{"formula": "Cu2HgGeSe2S2", "sg": "C2", "xc": "HSE06", "magnetic moment [μB per atom]": 0.00}
{"formula": "BaZnSiO4", "sg": "P63", "xc": "r2SCAN+rVV10", "magnetic moment [μB per atom]": 0.00}
{"formula": "hexagonal ZnWN2", "sg": "#194", "xc": "r2SCAN", "magnetic moment [μB per atom]": 0.00}
{"formula": "orthorhombic Fe5Ga3", "sg": "#65", "xc": "revTPSS", "magnetic moment [μB per atom]": 1.32}
{"formula": "YCCl", "sg": "C2/m", "xc": "rev-vdW-DF2", "magnetic moment [μB per atom]": 0.00}
{"formula": "Zn2Al2S5", "sg": "P21", "xc": "HSE06", "magnetic moment [μB per atom]": 0.00}
{"formula": "monoclinic C6Te2F12", "sg": "#14", "xc": "r2SCAN", "magnetic moment [μB per atom]": 0.00}
{"formula": "orthorhombic HfMoMn", "sg": "#74", "xc": "r2SCAN", "magnetic moment [μB per atom]": 0.00}
{"formula": "tetragonal Ca2Ru5Ga9", "sg": "#139", "xc": "r2SCAN", "magnetic moment [μB per atom]": 0.00}
{"formula": "ZnBe2S3", "sg": "Cc", "xc": "r2SCAN", "magnetic moment [μB per atom]": 0.00}
{"formula": "tetragonal BaPd2As2", "sg": "#139", "xc": "r2SCAN+rVV10", "magnetic moment [μB per atom]": 0.00}
{"formula": "NiAs-type titanium monoantimonide", "sg": "#194", "xc": "r2SCAN", "remark": "the magnetic order is undecided", "magnetic moment [μB per atom]": 0.00}